When an O atom (bonded to 2 In and 2 Zn; to 1 In and 2 Zn without the defect; 2.72 Å from the defect) at interstitial H (charge -1; as a hydroxyl; nearest metals Zn at 2.1 Å, Ga at 2.4 Å, In at 2.5 Å, Zn at 2.6 Å and Zn at 2.7 Å) in amorphous form of InGaZnO4 is calculated with LAK on r2SCAN geometries (remark: such values missed their lab check; a learned potential made the glass; metals trap two of the electrons, and in HSE06 such forms are almost never as stable as charge +1; includes a lasting rearrangement of the glass), the quadrupole coupling C_Q of ¹⁷O is 2.49 MHz.